Hf3SnSe8 (P-3m1) | r2SCAN (remark: doubtful: it includes the strain energy of another functional's geometry) | ΔE<sub>mix</sub> vs. P-3m1 SnSe<sub>2</sub> and P-3m1 HfSe<sub>2</sub>: 40.06 meV/atom